Calculated properties

At the HSE level, a stack of Hf0.5Zr0.5O2/SiO2 on Si(001) (interface 2, the first interface of SiO2 with Hf0.5Zr0.5O2) (remark: one small model of the interface; this method missed its lab check) shows a valence band maximum of amorphous SiO₂ relative to that of amorphous Hf₀.₅Zr₀.₅O₂ of -0.37 eV and a CB offset for electrons in a-SiO₂ at the a-Hf₀.₅Zr₀.₅O₂ barrier, EC(a-Hf₀.₅Zr₀.₅O₂) − EC(a-SiO₂) of -1.79 eV. At the RPBE-D3//r²SCAN+rVV10 level, GaCl₃/α-quartz SiO₂(0001), geminal silanol density 9.7 nm⁻² (coverage 0.70 per nm², intact) (remark: the same calculation in r2SCAN+rVV10 missed its lab check; counts from the monomer, though the vapour can be largely dimers) shows an Ead (negative values indicate attraction to the surface) of -0.86 eV. According to r²SCAN, an O atom (bonded to 1 In, 2 Ga and 1 Zn; 2.73 Å from the defect) at an O vacancy holding two H (charge 0; as two H on metals; the missing O was bonded to 2 In, 1 Ga and 1 Zn; nearest metals In at 2.1 Å, Zn at 2.2 Å, Ga at 2.3 Å, In at 2.6 Å and Zn at 3.0 Å) in glassy InGaZnO₄ (remark: such values missed their lab check; a learned potential made the glass) has a ¹⁷O quadrupolar coupling constant C_Q of -2.97 MHz and a quadrupolar asymmetry parameter ηQ of 0.70. According to HSE, a B interstitial in monoclinic arsenic(III) selenide [P2₁/c] has a nearest-neighbour distance dNN of B (neighbour: Se), charge +3 of 1.93 Å, a nearest-neighbour distance dNN of B (neighbour: Se), charge +1 of 2.04 Å, a nearest-neighbour distance dNN of B (neighbour: Se), charge 0 of 2.04 Å and a nearest-neighbour distance dNN of B (neighbour: Se), charge -1 of 2.03 Å. At the RPBE//rev-vdW-DF2 level, the reaction C2H4* → CH2CH* + H* on Si-terminated tetragonal WSi2(112) (remark: not checked against measurements) shows a reaction energy with each species adsorbed separately of 0.17 eV. At the HSE level, Au adatom on freestanding monolayer 1T-ZrS₂ (remark: such sites, shapes and spins missed their lab check) shows a h_Au above the outer atomic plane (q = -1) of 0.53 Å and a q_Bader(Au), charge state -1 of -0.10 e. At the r²SCAN+rVV10 level, Te-substituted anatase TiO₂ (1 Te on Ti sites per 8 formula units) (stress-free, space group Cm, the ideal anatase cell's axes a ≤ b) (remark: this method missed its lab check; functionals disagree on whether it's polar; the cell is polar, so this may be a frozen ferroelectric's response) shows a soft phonon frequency for polarization along a of 241 cm⁻¹, a frequency of the soft mode polarized along b of 223 cm⁻¹, a soft-mode wavenumber along c of 262 cm⁻¹, a soft-mode fraction of the ionic dielectric constant along a of 0.54, a soft-mode share of the b-axis lattice permittivity of 0.24 and a fraction of the c-axis ionic permittivity due to the soft mode of 0.10. At the harmonic transition-state theory on r²SCAN+rVV10//rev-vdW-DF2 level, CH₂C(C)C(C)CH₂_ad → 2 CH₂CC_ad on Ru(101̄5) (remark: the same calculation in rev-vdW-DF2 missed its lab check on barriers) shows a 200 °C forward rate constant, log10(k/s⁻¹) of 3.3, a 300 °C forward rate constant, log10(k/s⁻¹) of 5.1, a 400 °C forward rate constant, log10(k/s⁻¹) of 6.4 and a log10 of the reverse rate constant in s⁻¹ at 300 °C, per site at unit coverages of -0.8. According to HSE, Co replacing Ti in cubic strontium titanium oxide has a nearest-neighbour distance dNN of Co (neighbour: O), charge +3 of 1.71 Å, an off-centre displacement of the Co atom at charge +3 of 0.30 Å, a nearest-neighbour distance dNN of Co (neighbour: O), charge +2 of 1.76 Å, an off-centre displacement of the Co atom at charge +2 of 0.05 Å, a nearest-neighbour distance dNN of Co (neighbour: O), charge +1 of 1.75 Å and an off-centre displacement of the Co atom at charge +1 of 0.00 Å. According to RPBE, Nb-Si divacancy in NbSi2 [P6222] (remark: the same calculation in r2SCAN missed its lab check on diffusion in compounds; a lower path may exist) has a basal-plane migration energy of 2.33 eV, a basal-plane diffusion activation energy Q, E_f + Em, stoichiometric composition at 300 °C of 6.58 eV, a migration energy along the c axis of 2.33 eV and an activation energy for diffusion along c (formation + migration), stoichiometric crystal at 300 °C of 6.58 eV. According to r²SCAN, an O atom (bonded to 1 In, 1 Ga and 1 Zn; 2.44 Å from the defect) at an O vacancy holding two H (charge +2; as one H on metal and a hydroxyl; the missing O was bonded to 1 In, 1 Ga and 1 Zn; nearest metals Ga at 2.1 Å, Zn at 2.5 Å, In at 2.7 Å, Zn at 3.3 Å and Ga at 3.5 Å) in amorphous indium gallium zinc oxide with an atomic ratio of In:Ga:Zn = 1:3:6 (remark: such values missed their lab check; a learned potential made the glass) has a ¹⁷O quadrupolar coupling constant C_Q of 4.32 MHz and a quadrupolar asymmetry parameter ηQ of 0.68. According to r²SCAN+rVV10, the reaction Mo(PhEt)2 → Mo(PhEt)* + PhEt* (Mo(PhEt)2 = bis(ethylbenzene)molybdenum) at a full inhibitor layer of bis(dimethylamino)dimethylsilane (bound by SiMe2(NMe2)2 → SiC4H12N* + C2H6N*; 1.1 per nm²), less one molecule per cell, on bare TiN(100) (1.78 nm² cell) (remark: not checked against measurements; a structure isn't fully relaxed; from a constrained structure, not a true saddle) has a TS energy relative to separated reactants of -1.15 eV and a shift of the transition-state energy by the inhibitor, inhibited less uninhibited surface, each at its best site of -1.13 eV. According to r²SCAN, wurtzite Zn0.67Mg0.33O with Se on 8.33% of the anion sites (stress-free, one quasi-random Zn32Mg16O44Se4 cell) (remark: not checked against measurements) has an ε⊥^S (static, E ⊥ c) of 7.99 and a κ33 (static, fixed strain) of 9.24. According to scalar-relativistic ωB97M-V, the lanthanum–tantalum neutral-atom pair in isolation (lowest electronic state found, relative to the separate atoms) (remark: not checked against measurements) has an interaction energy at a separation of 0.4 Å of 8659.6 eV, an interaction energy at a separation of 0.45 Å of 5975.8 eV, an interaction energy at a separation of 0.5 Å of 4270.4 eV, an interaction energy at a separation of 0.6 Å of 2334.4 eV, an interaction energy at a separation of 0.7 Å of 1332.4 eV and an interaction energy at a separation of 0.8 Å of 788.2 eV. At the PBEsol at r²SCAN's lattice level, a Si interstitial in beta-silicon nitride [P6₃/m] (charge +1, S6 symmetry) shows an average distance between the defect Si atom and 6 neighboring N atoms of 2.526 Å. According to HSE06+rVV10 on r²SCAN+rVV10 geometries, single Na adatom on a free-standing pristine 1T-PtSe₂ monolayer (remark: not checked against measurements) has an out-of-plane migration barrier through the layer from the landing site of 4.32 eV.